With r2SCAN, we obtain for francium zinc cadmium iodide (Fr₂ZnCdI₆) (P-3m1) an effective mass of electrons of 0.71 mₑ.
With r2SCAN, we obtain for the Sc-Ag-Cu-In compound ScAgCuIn (F-43m) (biaxially strained by +2% in the (001) plane, cell otherwise fixed) an avg. NN distance rNN of 2.881 angstrom, a d_min(Sc–first shell) of 2.881 angstrom and a longest Sc bond length in the first coordination shell of 2.881 angstrom.
Calculations on NaTiFeBiO₆ (R3) with PBEsol (remark: doubtful) yield a Hill shear modulus of 81.11 GPa, a Hill-averaged Young's modulus of 201.3 GPa, a C11 of 284.8 GPa, a C12 of 118.3 GPa, a C13 of 61.78 GPa and a C33 of 170.3 GPa.
With MS-PBEl, we obtain for Si₂CGe (Fmm2) a D(E) averaged from about 0.4 eV below to about 0.4 eV above EF of 0.046 states/eV per atom.
With r2SCAN, we obtain for the Cu-Ga-Al compound Cu₄GaAl₃ (P4/mmm) a calculated density of 6.380 g/cc, an avg. NN distance rNN of 2.584 angstrom, a length of lattice vector a of 4.419 angstrom, a lattice constant c of 5.395 angstrom and an average nearest-neighbor distance at the 8-coordinate Cu site of 2.589 angstrom.
Calculations on rubidium lithium cadmium oxide (RbLiCd₃O₄) (Cm) with DD-r2SCANH yield a computed minimum direct band gap of 2.876 eV.
With PBEsol, we obtain for lanthanum gold zinc antimonide (LaAuZnSb₂) (P3m1) a Hill shear modulus of 27.17 GPa, a Hill-averaged Young's modulus of 70.61 GPa, a C11 of 118.1 GPa, a C12 of 44.46 GPa, a C13 of 37.96 GPa and a C33 of 70.77 GPa.
With PET-OMat-S (machine-learned potential), we obtain for Pd5Cd (Cmmm) a min. optical phonon freq. at Γ (imag. as negative) of 105.8 cm^-1.
Calculations on tungsten hemicarbide (Pnnm) with PBEsol yield an electron-phonon coupling constant λ of 0.689 and a mean free path of electrons at 300 K of 4.339 nm.
With r2SCAN, we obtain for lanthanum platinum selenide (La₂PtSe) (P4/mmm) a heat of formation of -1.69 eV/atom.
Calculations on the La-Cu-Au compound LaCuAu₂ (I4/mmm) with mBEEF yield a volume of 21.2 Å^3/atom.
Calculations on magnesium copper indium sulfide (MgCu₂In₂S₅) (Cm) with M06-2X yield a computed band gap of 4.13 eV.